Computed values

- ordered HfSe0.5S1.5, sheet: vdW-DF-cx electron affinity 5.20 eV
- ordered Hf0.5Ti0.5Si (110) (Pmc21), 9.0 Å thick film: PBEsol work function 3.47 eV